{"formula": "the reaction SiH3N(CH3)2* → N(CH3)2* + SiH3* on Si-terminated C54-TiSi2(111) precovered with 5.9 I per nm²", "case": "1.36 nm² cell", "xc": "rev-vdW-DF2", "remark": "the layer has a lower arrangement that the search missed; the surface itself rearranges", "N–Si distance in the transition state, breaking bond [angstrom]": 2.46, "absolute value of the transition-state imaginary frequency, frozen slab [cm⁻¹]": 153, "net adsorbate charge at the transition state from Bader analysis [e]": -0.94, "ZPE correction to E_a,fwd [eV]": 0.01}
{"formula": "dissociation of adsorbed SiF3N(CH3)2 to adsorbed N(CH3)2 and SiF3 on Si-terminated HfSi(210) (lattice constants b < c < a)", "xc": "rev-vdW-DF2", "remark": "DFT didn't follow the whole path", "N–Si distance in the transition state, breaking bond [angstrom]": 2.48, "absolute value of the transition-state imaginary frequency, frozen slab [cm⁻¹]": 177, "net adsorbate charge at the transition state from Bader analysis [e]": -0.94, "ZPE correction to E_a,fwd [eV]": -0.06}